Calculated properties

We ran LC-ωPBE-D3(BJ)/SMD//B3LYP-D4 on aqueous-phase Si–N bond scission by HF + H<sub>3</sub>O⁺ in the SiCN model cluster Si(NH<sub>2</sub>)<sub>3</sub>-NHSi(CH<sub>3</sub>)<sub>3</sub> (associative reaction path, 1 M etchant as a preformed complex, 3 added explicit waters) (remark: this method missed its lab check) and found that its Gibbs energy of the product complex relative to the separated reactants (25 °C) is -199.4 kJ/mol. When a surface O atom (bonded to H and Hf, and to Al of the adsorbate; accepting an H bond from O; level with the adsorbate-free surface's top heavy atom) beside intact adsorbed AlMe2(OiPr) on hydroxylated monoclinic HfO<sub>2</sub>(-111) surface (2.3 terminal OH/nm², 2.3 bridging OH/nm²) (coverage 0.76 × 10¹⁴ cm⁻²) is calculated with HSE06 ΔSCF on r2SCAN+rVV10 geometries (remark: its lab check passed, but had no case like this), the core-level O 1s binding energy (from the vacuum level of the adsorbate-free surface, calibrated to one measured line) is 537.35 eV and the core-level O 1s binding-energy shift (relative to the substrate's own line) is 2.15 eV. We ran RPBE//rev-vdW-DF2 on the reaction Ti(N(CH3)2)N* + H* → TiN* + HN(CH3)2* on N/Ti-terminated TiN(100) (remark: this method puts whole depositions too far uphill) and found that its reaction energy (each species adsorbed separately) is 0.54 eV. We ran LAK ΔSCF on r2SCAN geometries on a Zn atom (neighbours O at 1.94, 1.96 and 2.07 Å; H at 1.62 Å; nearest metal Zn at 2.67 Å; 1.62 Å from the defect) at interstitial H (charge -1; as H on metal; nearest metals Zn at 1.6 Å, Zn at 1.7 Å, Ga at 2.7 Å, In at 2.9 Å and In at 3.3 Å) in InGaZnO<sub>4</sub> (amorphous, quench rate = 3 K/ps) (remark: not checked against measurements; a learned potential made the glass; usually not the lowest form at this charge; without the cell's charged background, about 0.2 eV higher per unit of positive charge) and found that its core-level Zn 2p binding-energy shift (relative to its element's mean in the defect-free film) is 0.12 eV. We ran ωB97X-D3(BJ) on the gas-phase reaction HN(CH3)2 + SiH(OSiH3)3 → H2 + Si(OSiH3)3(N(CH3)2) (second reactant: a molecular model of a hydride; surface modeled: silica) and found that its activation entropy at 298 K and 1 bar (from separated reactants, singlet path) is -197.5 J/(mol K) and its zero-point contribution to the activation enthalpy (from separated reactants, singlet path) is -5.5 kJ/mol. We ran HSE06 on a nitrogen–hydrogen defect pair (N<sub>O</sub>–H<sub>i</sub>) in α-quartz SiO<sub>2</sub> (lowest-energy structure taken separately for each charge) (remark: not checked against measurements) and found that its change in formation energy at a hydrostatic volume change of -1.5% (charge 0) is 18 meV, its change in formation energy at a hydrostatic volume change of +1.5% (charge 0) is -18 meV, its change in formation energy at -2% biaxial strain in the (001) plane (charge 0) is 56 meV, its change in formation energy at +2% biaxial strain in the (001) plane (charge 0) is -57 meV, its change in formation energy at -1% strain under uniaxial stress along [100] in the most favourable orientation (charge 0) is 6 meV and its change in formation energy at +1% strain under uniaxial stress along [100] in the most favourable orientation (charge 0) is -24 meV. We ran r2SCAN+rVV10 on lutetium-doped wurtzite Ga<sub>0.75</sub>Sc<sub>0.25</sub>N (12.5% of cation sites) (zero pressure, one Ga<sub>30</sub>Sc<sub>12</sub>Lu<sub>6</sub>N<sub>48</sub> SQS, single-domain state) (remark: not checked against measurements) and found that its elastic constant C11 is 268 GPa, its elastic constant C12 is 145 GPa, its elastic constant C13 is 125 GPa, its elastic constant C33 is 198 GPa and its elastic constant C44 is 78 GPa. We ran ωB97X-D3(BJ) on the first-order saddle point for formation of Zn(CH<sub>2</sub>)(CH<sub>3</sub>) and H<sub>2</sub> from Zn(CH<sub>3</sub>)<sub>2</sub> and atomic H via gas-phase abstraction (reaction path with 2S+1 = 2) and found that its C-H distance (breaking bond) is 1.37 Å, its C-H Mayer bond order (breaking bond) is 0.47, its H-H distance (forming bond) is 0.94 Å and its H-H Mayer bond order (forming bond) is 0.50.